DFT results

crystal & space group & case & theory & remark & substitution energy [eV] \\
\hline
PdCu2In & P4/mmm & Co substituting for Cu, 1 in 16 & DFT (PBEsol) & - & 0.51 \\
Si5C & P2/m, #10 & B substituting for C (BC), 1-in-4 replacement & MACE-MPA-0 (machine-learned potential) & - & -1.18 \\
Ti2SiN & P63/mmc & Bi substituting for Si, 1 in 8 & DFT (r2SCAN) & - & 2.37 \\
D0c Pt3Al & - & Co substituting for Al (CoAl), 1-in-8 replacement & hybrid DFT (HSE06) & - & 2.62 \\
HfZrV4 & F-43m & Ta substituting for Hf, 1 in 4 & r2SCAN+SOC & - & -0.38 \\
BaVO3Cl & Pnma, #62 & Se substituting for Cl (Se_Cl), 1-in-8 replacement & hybrid DFT (HSE06) & - & 3.34 \\
InAl4P2As3 & I-4m2, #119 & Cd substituting for In (CdIn), 1-in-5 replacement & DFT (PBEsol) & - & 0.89 \\
rhombohedral arsenic & - & Si on a lattice site (SiAs), 1-in-54 replacement & DFT-LDA & doubtful: it includes the strain energy of another functional's geometry & -0.12 \\
alpha-diantimony tritelluride & - & Hg substituting for Sb (HgSb), 1-in-14 replacement & rev-vdW-DF2 & - & 0.53 \\
TiTa5Al2C4 & P3m1 & Hf substituting for Ti, 1 in 4 & PET-MAD-S 1.6 (machine-learned potential) & - & 0.18 \\
zincblende mercury(II) sulfide & - & vanadium substituting for Hg, 1-in-27 replacement & DFT-LDA & doubtful: it includes the strain energy of another functional's geometry & -0.56 \\
fluorite-type PtSn2 & - & Be substituting for Pt (BePt), 1-in-8 replacement & DFT (r2SCAN) & - & 2.42 \\
Ba2MgAu & R3m, #160 & Zn substituting for Mg (ZnMg), 1-in-7 replacement & DFT (r2SCAN) & - & -0.30 \\
1T-TaS2 & P-3m1 & Ni substituting for Ta, 1 in 9 & r2SCAN+D3(BJ) & doubtful & 2.33 \\
TiTaAl2 & P4/mmm, #123 & Zn substituting for Al (ZnAl), 1-in-16 replacement & hybrid DFT (HSE06) & - & 0.56 \\
La4MnOSe6 & P6_3mc, #186 & S substituting for Se (SSe) (5-fold site), 1-in-12 replacement & MS-PBEl & doubtful: it includes the strain energy of another functional's geometry & -0.20 \\